We ran r²SCAN on SrCuSn [P4/nmm] and found that its atomic volume is 25.9 Å3/atom.
When VLiF6 [C2/m, no. 12] (uniaxial strain ∥ [001]: +1.2%) is calculated with GGA-PBEsol, the strain energy is 0.168 meV atom⁻¹ and the σ_uniaxial (tensile > 0) is 0.351 GPa.
We ran r²SCAN on IrCsSe2 [R3m, no. 160] and found that its effective mass of electrons is 0.41 m0.
We ran AM05 on NbLaSr2O6 [C2/m, no. 12] and found that its directionally averaged hole effective mass (harmonic mean) is 3.008 m0.
When CaBa2Na3P2Sb [Amm2, no. 38] is calculated with TASK, the effective mass of electrons is 0.45 m0.
When La3Tl2Ga [P-3m1] is calculated with GGA-PBEsol (remark: doubtful: it relaxed to a cell whose proportions differ from the given one's by over 8%), the density of states within about 0.4 eV of the Fermi energy is 0.854 states/eV per atom.
When CsAsTe2 [R3m, no. 160] is calculated with r²SCAN, the atomic volume is 36.0 Å3/atom.
We ran r²SCAN+D3(BJ) on SnMgCl6 [R-3, no. 148] (remark: without LO-TO splitting) and found that its highest phonon wavenumber at q = 0 (without LO–TO splitting) is 317 cm-1.
When BaSrI2Br2 [Pmn21] is calculated with r²SCAN+D3(BJ), the average electronic part of the relative permittivity is 3.827 and the direction-averaged n(0) is 1.956.
When AuAg2K3Cl6 [C2/m, no. 12] is calculated with HSE, the ΔHf is -1.29 eV per atom.
We ran BLYP on Sc3Se2S [Immm, no. 71] and found that its density of states within about 0.2 eV of the Fermi energy is 0.565 states/eV per atom.
We ran GGA-PBEsol on Hf4SrBa3O12 [Amm2, no. 38] (+2.4% biaxial strain parallel to (001)) (remark: without LO-TO splitting) and found that its highest phonon wavenumber at q = 0 (without LO–TO splitting) is 790 cm-1.